{"compound": "sylvanite AgAuTe4", "method": "r2SCAN+rVV10", "ε1 at 633 nm": 6.2, "ε″(633 nm)": 24}
{"compound": "CaY3Te4", "space_group": "Cmmm", "method": "r2SCAN+rVV10", "atomic volume [Å³/atom]": 29.4}
{"compound": "Ti3Cu4In2", "space_group": "P-3m1", "method": "r²SCAN", "d ln M/d ln V": 1.86, "K [GPa]": 124}
{"compound": "NiGa2TeO6", "space_group": "C2/c", "method": "r2SCAN+U", "effective electron mass in the b direction [mₑ]": 2.2, "me* (24° from [10−1]) [mₑ]": 2.4, "me* (12° from [101]) [mₑ]": 2.7}
{"compound": "Na2MnCl4", "space_group": "Pbam", "method": "r2SCAN+U", "electron effective mass [mₑ]": 2.50}
{"compound": "Mg3Pd5", "space_group": "Cmmm", "method": "r²SCAN", "average QTAIM atomic volume of Mg [Å3]": 5.4, "average QTAIM atomic volume of Pd [Å3]": 21.4}
{"compound": "BaLa3Ni2O8", "space_group": "Amm2", "method": "r2SCAN+U", "calculated density [g/cm3]": 6.95}
{"compound": "B19 TiPd", "space_group": "Pmma", "method": "r²SCAN", "ΔEf [eV/atom]": -0.55}